crystal & symmetry & system & functional & result \\
\hline
rhombohedral GeTe & - & hydrogen incorporated on the tellurium sublattice & DFT-HSE06 & shortest H–Ge separation, defect charge +1 1.62 Å; off-centre displacement of the H atom at charge +1 1.13 Å; shortest H–Ge separation, defect charge -1 1.72 Å; off-centre displacement of the H atom at charge -1 1.26 Å \\
Ge-I & - & interstitial hydrogen atom & DFT-HSE06 & shortest H–Ge separation, defect charge +1 1.66 Å; shortest H–Ge separation, defect charge -1 1.68 Å \\
alpha-quartz GeO$_{2}$ & - & hydrogen incorporated on the oxygen sublattice & DFT-r2SCAN & shortest H–Ge separation, defect charge +1 1.52 Å; off-centre displacement of the H atom at charge +1 0.16 Å; shortest H–Ge separation, defect charge -1 1.57 Å; off-centre displacement of the H atom at charge -1 0.40 Å \\
GeAsSe & Pnna & hydrogen incorporated on the selenium sublattice & r2SCAN+rVV10 & shortest H–Ge separation, defect charge +1 1.55 Å; off-centre displacement of the H atom at charge +1 0.85 Å; shortest H–Ge separation, defect charge 0 1.65 Å; off-centre displacement of the H atom at charge 0 0.83 Å; shortest H–Ge separation, defect charge -1 1.56 Å; off-centre displacement of the H atom at charge -1 0.90 Å \\